With SevenNet-0 (machine-learned potential), we obtain for a ruthenium substitutional on nickel (site 4 of 5) in NbNi14Zn (P4/mmm, tetragonal) (1-in-28 replacement) a substitution energy of 0.7 eV.
With r2SCAN meta-GGA, we obtain for Sb substituting for Ge (site 4 of 6) in Ge3Si (P21/m) (1 in 24) a substitution energy of 1.0 eV.